| Compound | Symmetry | Case | Theory | Remark | Result | experiment |
|---|---|---|---|---|---|---|
| strontium lanthanum copper oxide (SrLaCu2O6) | R32, rhombohedral | - | r²SCAN | - | formation enthalpy -1.9 eV atom⁻¹ | - |
| 10^16 cm⁻³ Na-doped CuGaO2 from growth at 1100 °C, Cu share 1 and anion share 1 | - | - | Our DFT code (r2SCAN) | - | log₁₀(p/cm⁻³) 20.16; log10 of the compensating charge density in e/cm³ 16.17; log10 dopant solubility [cm^-3] 20.49; supersaturation in energy terms -1.24 eV | - |
| VMn | Pm-3m | - | r2SCAN+rVV10 | - | maximum local moment m_max 2.50 Bohr magnetons; saturation magnetisation μ_0M_s 0.09 T; magnitude of the spin polarisation P at the Fermi energy 10 % | - |
| vacancy-ordered double perovskite Cs2SnCl6 | Fm-3m, cubic | (331) surface | r2SCAN+rVV10 | - | surface energy 0.2 J m-2 | - |
| tin fluoride (SnF3) | R-3, rhombohedral | - | r2SCAN+rVV10 | - | V/N 16 Å^3/atom | - |
| WSe2 grown at 1100 °C (anion share 0.3) with Nb at a doping level of 10^20 cm⁻³ | - | - | VASP (PBEsol) | an upper limit | log10 of the compensating charge density in e/cm³ 12 | - |
| GaAs: GaAs with 2 N and 1 O added, and 1 As removed, in charge state +1, structure 42d068 | - | - | Our DFT code (PBEsol) | - | net change in energy since the start -0.68 eV | - |
| La | P6/mmm, hexagonal | (20-21) surface | PBE | - | electron work function 2.7 eV | La (A3 (hexagonal), P63/mmc): work function = 3.3 eV (thermionic emission) |
| Ga2SnO4Cl2 | C2/m, monoclinic | - | r2SCAN+rVV10 | - | D_calc 4.81 g/cm³; formation energy ΔE_cp relative to the most competing phases 92 meV/atom; crystal binding energy relative to isolated atoms 4.38 eV atom⁻¹ | - |
| (Ta, O) co-doped MoSe2–40% MoS2 (10^20.7 cm⁻³ Ta, 10^16.3 cm⁻³ O) annealed at 675 °C after growth at 1100 °C in 10^−4 bar of hydrogen at anion share 0.3 | - | - | Our DFT code (r2SCAN) | hydrogen from H2 or its compound with the anion, whichever gives it the lower chemical potential; in holes, at the solubility limit | log₁₀(doping limit/cm⁻³) 20.95 | - |
| RbTa2PS2 | P6_3/mmc, hexagonal | - | r2SCAN+rVV10 | - | formation enthalpy -1.2 eV atom⁻¹ | - |
| Si: silicon with 1 N and 2 Si added, structure 77f625 | - | - | Our DFT code (PBEsol) | - | net change in energy since the start 0.01 eV | - |
| sodium magnesium fluoride (Na2MgF4) | I4/mmm, tetragonal | - | r²SCAN | - | V/N 12 Å^3/atom | - |
| zirconium aluminum silicide (Zr3Al3Si4) | Cmmm, orthorhombic | (010) surface | r²SCAN | - | surface energy 1.8 J m-2 | - |
| FeSi-type PdGa | - | point defect H_i | r²SCAN | - | binding energy of a single interstitial H atom -0.69 eV; excess volume of the cell with one added H atom over the pristine cell 4.2 Å^3; total magnetic moment of the cell with one extra H atom relative to the pristine cell 0.00 Bohr magnetons | - |
| Hg3Te2IBr | C2/m, monoclinic | - | r2SCAN+rVV10 | - | net spin moment 0.0 μ_B/atom | - |
| SrMo2N3 | P-6m2 | (10-11) surface | r2SCAN+rVV10 | - | surface energy 1.6 J m-2 | - |
| Cd-doped InP (1×10¹⁵ cm⁻³) under +0.5% strain | - | - | effective-mass theory with HSE06 parameters and dopant level | - | dopant ionisation energy 40.6 meV | - |
| lead zinc tin oxide (PbZn4Sn3O12) | P1, triclinic | - | r2SCAN+rVV10 | - | D_calc 7.41 g/cm³; formation energy ΔE_cp relative to the most competing phases 23 meV/atom; crystal binding energy relative to isolated atoms 4.40 eV atom⁻¹ | - |
| DyOs2SiC | Cmcm, orthorhombic | - | r²SCAN | 4f moments left out | net spin moment 0.0 μ_B/atom | - |
| lanthanum nickel silicide (La3Ni4Si4) | I4mm, tetragonal | - | r²SCAN | - | D_calc 6.28 g/cm³; formation energy ΔE_cp relative to the most competing phases 65 meV/atom; crystal binding energy relative to isolated atoms 5.17 eV atom⁻¹; N(E_F) 0.55 per eV per atom | - |
| dysprosium cobalt silicide (DyCoSi3) | P-6m2, hexagonal | - | r²SCAN | - | formation enthalpy -0.6 eV atom⁻¹ | - |
| Pt2AuCd | R-3m | (10-11) surface | PBE | - | electron work function 4.7 eV | - |
| zinc chromium oxide (ZnCr2O7) | C2, monoclinic | neutral point defect V_O, at the O-rich extreme | r2SCAN+U | - | defect formation energy 1.8 eV | - |
| strontium silver sulfide (SrAg2S2) | I4_1/amd, tetragonal | - | r2SCAN+rVV10 | - | V/N 23 Å^3/atom | - |
| LiLaSb | I4/mmm | - | r²SCAN | - | formation enthalpy -1.0 eV atom⁻¹ | - |
| Ca2SnSe4 | Fd-3m | - | r²SCAN | - | formation enthalpy -1.4 eV atom⁻¹ | - |
| hexagonal BaBr2 | - | - | an estimate of Eu²⁺'s light (r2SCAN+U ΔSCF and a learned potential's force constants) | - | predicted Stokes shift ΔS for Eu²⁺ 0.25 eV; predicted full width at half maximum of Eu²⁺ emission at 300 K 192 meV | - |
| GaAs–GaSb alloy (50% GaSb) doped with Be to 10^19.65 cm⁻³ and grown at 700 °C at anion share 0.5 | - | - | Our DFT code (r2SCAN) | - | log₁₀(p/cm⁻³) 19.65; thermal ionisation energy of the acceptor 0.0151 eV; supersaturation in energy terms -0.407 eV | - |
| Chevrel phase EuMo6S8 | - | - | r²SCAN | - | formation enthalpy -1.1 eV atom⁻¹ | - |
| Cs2IBr | P4/mmm | Ba on Cs's site | HSE06 | - | HSE06 acceptor ionisation energy of the defect, measured from the top of the valence band 4.92 eV | - |
| SiC: 4H-SiC with 2 Al, 1 C and 1 N added, and 2 Si removed, in charge state −2, structure 201c88 | - | - | Our DFT code (PBEsol) | - | net change in energy since the start -0.80 eV | - |